DFT results

## RaIrPtSe4O2 (C2)
mBEEF results
remark: doubtful: it includes the strain energy of another functional's geometry
mixing energy relative to RaIrPtO6 and RaIrPtSe6 in the P312 structure: 38.51 meV per atom